Calculated properties

| Formula | Space group | experiment | Method | Result |
|---|---|---|---|---|
| CaZnNCl | Cmcm | - | r2SCAN | density 3.13 g/cm³; energy above competing phases -2 meV/atom; cohesive energy 3.78 eV/atom |
| rhombohedral PbHgO3 | R3c | - | r2SCAN | width of the hyperbolic range of photon energy 0.00 eV; chroma C* 1; lightness L* 53; redness a* 1; yellowness b* -1; share of sunlight that a flat surface absorbs 78 % |
| monoclinic Hg3ZrSe2Cl6 | P21/c | Hg3ZrSe2Cl6 (phase not stated): density = 5.42 g/cm³ (calculated from lattice parameters, X-ray density) | r2SCAN+rVV10 | density 5.47 g/cm³; energy above competing phases -34 meV/atom; cohesive energy 3.07 eV/atom |
| cubic caesium perchlorate | - | - | at 0 K, r2SCAN | largest clamped Pockels coefficient r 0.28 pm/V; largest clamped n³r over the permittivity along the field 0.19 pm/V; clamped n³r in the best direction 0.9 pm/V |